[r2SCAN + harmonic transition-state theory] Ga DB backed by three N atoms near the interface of SiO2 with the polar faces of GaN, 0.7 Å into the GaN from interface 1, the Ga face, (0001), of GaN against SiO2, total charge 0, reaction: among the atoms of Ga• + HCl, a step that breaks O-H and forms Ga-Cl (remark: one path at one site in one model; a more direct path may be much lower; a doubtful saddle; no saddle lies above both ends; only H's modes are counted; no tunnelling; not checked against measurements): kH/kD for the forward reaction at 125 °C = 3.8, kH/kD for the forward reaction at 400 °C = 1.8
[r2SCAN + harmonic transition-state theory] near-interface Si dangling bond with two O and one Si back-bonds at SiO2 on Si(001) (model 2), 0.9 Å into the amorphous SiO2 from interface 1, total charge 0, reaction: Si• + H2 → Si-H + H (remark: one path at one site in one model; only H's modes are counted; no tunnelling; the same calculation in HSE06 missed its lab check): kH/kD for the forward reaction at 125 °C = 3.4, kH/kD for the forward reaction at 400 °C = 2.5
[r2SCAN + harmonic transition-state theory] O vacancy near the interface in HfO2/SiO2/Si(001), 1.1 Å into the amorphous HfO2 from interface 2, the first interface of SiO2 with HfO2, total charge +1, reaction: H in the O vacancy → the vacancy + H on a nearby anion (remark: one path at one site in one model; only H's modes are counted, with one too many at the saddle; no tunnelling; not checked against measurements): kH/kD for the forward reaction at 125 °C = 0.6, kH/kD for the forward reaction at 400 °C = 0.8
[r2SCAN + harmonic transition-state theory] Si dangling bond with two N and one O back bonds near the Si(001)/Si4O5N2 interface, 4.1 Å into the amorphous Si4O5N2 from interface 1, total charge 0, reaction: Si-H + HF → Si-F + H2 (remark: one path at one site in one model; an end point may not be fully relaxed; more than one step, with one saddle converged; only H's modes are counted; no tunnelling; not checked against measurements): kH/kD for the forward reaction at 125 °C = 3.0, kH/kD for the forward reaction at 400 °C = 2.2
[r2SCAN + harmonic transition-state theory] an O vacancy near the interface of amorphous HfO2 on amorphous In2O3, 5.4 Å into the amorphous HfO2 from interface 1, total charge +2, reaction: H in the O vacancy + H on a nearby anion → the vacancy + H2 (remark: one path at one site in one model; may include a change elsewhere in the stack; only H's modes are counted, with one too many at the saddle; no tunnelling; not checked against measurements): kH/kD for the forward reaction at 125 °C = 1.3, kH/kD for the forward reaction at 400 °C = 1.1, KIE (kH/kD) of the reverse reaction at 125 °C = 0.9, KIE (kH/kD) of the reverse reaction at 400 °C = 1.1
[r2SCAN + harmonic transition-state theory] Ge-centred dangling bond with Si₂Ge back-bonds near the SiO2/Si0.25Ge0.75(001) interface with Si0.25Ge0.75 at its own relaxed lattice constant, 1.4 Å into the Si0.25Ge0.75 from interface 1, total charge +1, reaction: Ge-H + H in a bond of the channel → bare Ge + H2 (remark: one path at one site in one model; the reactants have a lower arrangement; only H's modes are counted; no tunnelling; the same calculation in HSE06 missed its lab check): kH/kD for the forward reaction at 125 °C = 2.4, kH/kD for the forward reaction at 400 °C = 1.8
[r2SCAN + harmonic transition-state theory] ordinary In–O bond in the vicinity of the interface of amorphous Al2O3 on amorphous InGaZnO4, 3.3 Å into the amorphous InGaZnO4 from interface 2, total charge 0, reaction: In-O + H2 → In-H + H-O (remark: one path at one site in one model; may include a change elsewhere in the stack; only H's modes are counted, with one too many at the saddle; no tunnelling; not checked against measurements): kH/kD for the forward reaction at 125 °C = 1.1, kH/kD for the forward reaction at 400 °C = 1.2
[r2SCAN + harmonic transition-state theory] germanium dangling bond with two Ge neighbors and one O neighbor, near the interface between Ge(001) and GeO2, 0.9 Å into the Ge from interface 1, total charge +1, reaction: Ge-H + H in a bond of the channel → bare Ge + H2 (remark: one path at one site in one model; more than one step, with one saddle converged; only H's modes are counted; no tunnelling; not checked against measurements): kH/kD for the forward reaction at 125 °C = 2.1, kH/kD for the forward reaction at 400 °C = 1.7, KIE (kH/kD) of the reverse reaction at 125 °C = 2.8, KIE (kH/kD) of the reverse reaction at 400 °C = 2.2
[r2SCAN+rVV10 + harmonic transition-state theory] an S vacancy near the interface of amorphous HfO2 on monolayer WS2, 1.5 Å into the monolayer WS2 from interface 1, total charge +1, reaction: H in the S vacancy → the vacancy + H on a nearby anion (remark: one path at one site in one model; only H's modes are counted; no tunnelling; not checked against measurements): kH/kD for the forward reaction at 125 °C = 1.1, kH/kD for the forward reaction at 400 °C = 1.2, KIE (kH/kD) of the reverse reaction at 125 °C = 3.3, KIE (kH/kD) of the reverse reaction at 400 °C = 2.2
[r2SCAN + harmonic transition-state theory] regular In-O bond near the boundary between an amorphous SiO2 layer and its amorphous InGaZnO4 underlayer (model 2), 0.2 Å into the amorphous SiO2 from interface 2, total charge 0, reaction: In-O + H2 → In-H + H-O (remark: one path at one site in one model; may include a change elsewhere in the stack; only H's modes are counted; no tunnelling; not checked against measurements): kH/kD for the forward reaction at 125 °C = 1.6, kH/kD for the forward reaction at 400 °C = 1.8, KIE (kH/kD) of the reverse reaction at 125 °C = 2.5, KIE (kH/kD) of the reverse reaction at 400 °C = 1.9
[r2SCAN + harmonic transition-state theory] near-interface Ga dangling bond with three N back-bonds at Al2O3/Al0.25Ga0.75N(0001), 0.9 Å into the Al0.25Ga0.75N from interface 1, the Ga face, (0001), of Al0.25Ga0.75N against Al2O3, total charge 0, reaction: Ga-H + H2O → Ga-OH + H2 (remark: one path at one site in one model; only H's modes are counted; no tunnelling; not checked against measurements): kH/kD for the forward reaction at 125 °C = 4.5, kH/kD for the forward reaction at 400 °C = 2.5
[r2SCAN + harmonic transition-state theory] V_O centre in the near-interface region of Al2O3 on cation-terminated In0.5Ga0.5As(001), 5.8 Å into the amorphous Al2O3 from interface 1, the upper cation-terminated (001) face of In0.5Ga0.5As against Al2O3, total charge +1, reaction: H in the O vacancy → the vacancy + H on a nearby anion (remark: one path at one site in one model; only H's modes are counted; no tunnelling; not checked against measurements): kH/kD for the forward reaction at 125 °C = 1.7, kH/kD for the forward reaction at 400 °C = 1.5
[r2SCAN + harmonic transition-state theory] an O vacancy near the interface of amorphous La2O3 on amorphous SiO2, 6.1 Å into the amorphous La2O3 from interface 1, total charge +1, reaction: H in the O vacancy → the vacancy + H on a nearby anion (remark: one path at one site in one model; a lower spin state wasn't relaxed; only H's modes are counted; no tunnelling; not checked against measurements): kH/kD for the forward reaction at 125 °C = 1.3, kH/kD for the forward reaction at 400 °C = 1.4, KIE (kH/kD) of the reverse reaction at 125 °C = 4.6, KIE (kH/kD) of the reverse reaction at 400 °C = 2.6
[r2SCAN + harmonic transition-state theory] near-interfacial V_O in an amorphous HfO2/InGa3Zn2O8 bilayer, both layers amorphous, 0.7 Å into the amorphous InGa3Zn2O8 from interface 1, total charge 0, reaction: the O vacancy + H2 → 2 H on its cations (remark: one path at one site in one model; an end point may not be fully relaxed; more than one step, with one saddle converged; only H's modes are counted; no tunnelling; not checked against measurements): kH/kD for the forward reaction at 125 °C = 3.5, kH/kD for the forward reaction at 400 °C = 2.5
[r2SCAN + harmonic transition-state theory] a C dangling bond (backed by three Si) near the interface of SiO2 on the polar faces of 4H-SiC, 0.8 Å into the 4H-SiC from interface 2, the C face, (000-1), of 4H-SiC against SiO2, total charge 0, reaction: C-H → bare C + H on a nearby anion (remark: one path at one site in one model; only H's modes are counted, with one too many at the saddle; no tunnelling; the same calculation in HSE06 missed its lab check): kH/kD for the forward reaction at 125 °C = 0.8, kH/kD for the forward reaction at 400 °C = 0.9, KIE (kH/kD) of the reverse reaction at 125 °C = 0.6, KIE (kH/kD) of the reverse reaction at 400 °C = 0.7
[r2SCAN + harmonic transition-state theory] regular O atom near the interface of amorphous Al2O3 on β-Ga2O3(-201), 1.0 Å into the amorphous Al2O3 from interface 2, total charge +1, reaction: O-H → H on another O, sought towards the channel's middle (remark: one path at one site in one model; only H's modes are counted; no tunnelling; not checked against measurements): kH/kD for the forward reaction at 125 °C = 3.9, kH/kD for the forward reaction at 400 °C = 2.4, KIE (kH/kD) of the reverse reaction at 125 °C = 3.6, KIE (kH/kD) of the reverse reaction at 400 °C = 2.4